Calculated properties

At the r2SCAN level, hcp Pd (P63/mmc) (at a pressure of 6 GPa) shows a density of states within about 0.2 eV of the Fermi energy of 2.087 states/eV per atom and a mean Fermi speed of 2.508 10⁵ m/s. According to PW91, TaNiAl2 (I-4m2) (+3% [110] uniaxial strain, lateral dimensions fixed) has a density of states within about 0.2 eV of the Fermi energy of 0.766 states/eV per atom and a mean Fermi speed of 3.133 10⁵ m/s. According to HSE06@PBE, SnCdO2 (P4mm) has a theoretical bandgap of 1.01 eV. At the HSE06@PBE level, Pb2Bi2Se5 (P-3m1) shows a theoretical direct gap E_g,dir of 0.787 eV.